We ran r2SCAN+rVV10 on Rh3SBr7 (P3m1) and found that its atomic volume is 24.1 Å³/atom.
When CsBi2Br7 (P-1) is calculated with r2SCAN+rVV10, the electron effective mass along an axis tilted 15 degrees from [10−1] is 0.87 m₀, the electron effective mass along an axis tilted 24 degrees from [101] is 1.9 m₀ and the effective mass of electrons (14° from the normal to the a–c plane) is 5.6 m₀.